First-principles data

Within r²SCAN, triclinic Ta2NbO8 (P-1) is found to have a bulk modulus of 165 GPa. Within r²SCAN, the (101) surface of KTlBiF6 (Pmmm) is found to have a surface energy of 0.19 J/m². The (0001) surface of Ba6SrBr14 (R-3) was studied in r²SCAN, where its ionization energy equals 7.01 eV. Within r2SCAN+U, tetragonal LiZn2CoMn2O8 (P43212) is found to have a bulk modulus of 173 GPa. Within LDA+U, by the generalised Bloch theorem, LiMnP (Pbam) is found to have a gain of a spin spiral over the lowest collinear order, by the generalised Bloch theorem of 3.1 meV per magnetic atom. Within r2SCAN+rVV10, triclinic Ag2S2O5 (P1) is found to have a formation energy of -0.95 eV per atom. cubic CoNi3Al4 (Im-3m) was studied in r²SCAN, where its largest atomic moment equals 1.21 μB, its magnetisation equals 0.19 T, its size of the spin polarisation at Fermi level equals 16 % and its lead of parallel spins over the best other order equals 10 meV per magnetic atom. orthorhombic Sr4BiSbTe (I212121) was studied in HSE, where its computed least direct gap equals 1.82 eV. Within r2SCAN+rVV10, NbCuSiSb (Cmcm) is found to have a density of 7.70 g/cm³, an energy above competing phases of 71 meV/atom, a cohesive energy of 4.96 eV/atom and a states at Fermi level of 0.21 per eV per atom. Within r2SCAN+rVV10, monoclinic Ti5Te6 (C2/m) (remark: the magnetic order is undecided) is found to have a magnetic moment of 0.00 μB per atom. YTiRuO6 (P-31c) was studied in r²SCAN, where its formation energy equals -2.64 eV per atom. monoclinic NaLaFeTcO6 (P21/m) was studied in r2SCAN+U, where its magnetic moment equals 0.04 μB per atom.